Calculated properties

DFT (PBEsol) gives the band of the up-and-down vibration of H bonded to three Ru (one mode per cell) at the reacting site before the step C5H5* + H* → CpH (earlier: CpH dissociates at a bond to H) on pristine Ru(0001) slab (supercell cross-section 1.0 nm²) (remark: not checked against measurements) an IR band intensity per simulation cell (electric field along the surface normal) of 0.0 km/mol. r2SCAN meta-GGA predicts that an excess Be atom dissolved in fluorosilicate glass (SiOF) at 7% F (total cell charge 0, mean over cells of the lowest-energy site) (remark: this method missed its lab check; the glass is a bond-switching model) has a distance from Be to its nearest neighbor of 1.43 Å. r2SCAN meta-GGA predicts that an O atom (bonded to 4 Zn at 1.94 to 2.01 Å) in a-InZnO (In:Zn = 1:2) (quenched, defect-free, sample ID 5) (remark: such values missed their lab check; a learned potential made the glass) has an electric quadrupole coupling constant C_Q of the O-17 nucleus of 2.08 MHz and a ηQ of 0.86. rev-vdW-DF2 gives an ordered monolayer of the thiol C6HF5S (R-SH → RS* + ½ H2, R = pentafluorophenyl) on bare Cu(100) (3.16 molecules per nm², 2 per cell) (remark: not checked against measurements) a WF of the uncoated surface of 4.80 eV. binary-encounter-Bethe (BEB) theory on Hartree-Fock orbitals with an ωB97M-V threshold predicts that gaseous FeCpMe(CO)2 (name: dicarbonyl(cyclopentadienyl)(methyl)iron) (remark: not checked against measurements) has an electron-impact TICS at 8 eV of 0.0387 Å², an electron-impact TICS at 10 eV of 0.394 Å², an electron-impact TICS at 12 eV of 1.34 Å², an electron-impact TICS at 15 eV of 2.82 Å², an electron-impact TICS at 20 eV of 6.35 Å² and an electron-impact TICS at 30 eV of 12.8 Å². rev-vdW-DF2 gives an ordered monolayer of the thiol C8H18S (R-SH → RS* + H*, R = octyl, H* on a surface anion) on bare tetragonal SrTiO3(001), SrO-ended (remark: this kind of calculation missed its lab check; at one density or more, protons moved, so the layer isn't quite the equation's product) a surface coverage giving the lowest energy per molecule, out of 3.3 and 4.95 of 3.30 molecules/nm². PBEsol ΔSCF on r2SCAN+rVV10 geometries gives a Cu atom (in C5HCuF6O2; bonded to 2 O, and to O of the surface) of the adsorbed product of the step O-H* + Cu(hfac)2 → O-Cu(hfac)* + Hhfac on α-cristobalite SiO2(101) with 4.9 single silanols per nm² (coverage 0.61 per nm²) (remark: its lab check passed, but had no case like this; its calibration, in a metal, may not carry over; the product may have lower forms; less sure, as electrons probably drifted into a level that the hole pulls down; about the mean of a spin-split line; functionals disagree widely; less sure for a transition metal in a compound) a Cu 2p3/2 binding energy (referenced to the vacuum level of the adsorbate-free surface, calibrated to one measured line) of 939.39 eV. HISS gives the F–Ge complex (F_N–Ge_Ga) in wurtzite gallium(III) nitride (P63mc) (net spin moment: 1 μB for charge +2, 0 μB for charge +1) (remark: one charge is never the lowest (negative U); the pair isn't bound at some charges; this method missed its lab check) a trap level Et − Ev (2+/+) of 1.87 eV and a trap depth Ec − Et (2+/+) of 2.19 eV. r2SCAN+rVV10//rev-vdW-DF2 gives NH3(ad) → NH2(ad) + H(ad) on Cp/Ir(211) (Cp precoverage 1.6 × 10¹⁴ cm⁻²) (cell cross-section 1.82 nm^2) (remark: the same calculation in rev-vdW-DF2 missed its lab check on clean surfaces' barriers; any barrier to entering the layer is left out) a transition-state energy referenced to the vapor-phase reactant of -0.29 eV. PBEsol on HSE06 geometries gives the Zn–H complex (Zn_Sn–H_i) in rutile stannic oxide (charge 0, spin 1/2, about C1 symmetry, nucleus: Sn with 6 O at 2.05 to 2.08 Å, 4.8 Å from the atom with the most spin) a net spin within the atom's Voronoi cell of 0.000 electrons. HSE06-D3(BJ) on r2SCAN+rVV10 geometries predicts that single Si atom on free-standing graphene, divacancy with 4 rim C → N substitutions (remark: barely checked against measurements) has an E_ads at the preferred site (vs. isolated atom, > 0 if bound) of 6.62 eV and an energy of the deepest site relative to adsorption on the pristine sheet of -6.08 eV. ωB97M-V/C-PCM//B3LYP-D4 predicts that In–As bond oxidation in In(OH)2(H2O)-AsH2 (InAs cluster model) by aqueous H2O2 (4 additional explicit water molecules, 1 M etchant, stepwise oxidation) (remark: this method missed its lab check; B3LYP-D4 and ωB97M-V disagree, so the saddle may be misplaced; probably too high, as this functional overestimates saddles with a long O-O bond; the metal has fewer neighbors than in many solids, so may react far more easily than its film; the metal may hold too few waters; ωB97M-V's barriers on metals are below measured ones) has a free energy of activation ΔG_act (25 °C, max. rise from reactants or any prior minimum) of 133.0 kJ mol⁻¹ and a log10 of the Eyring rate constant per bond (s⁻¹) at 25 °C and 1 M etchant of -10.5.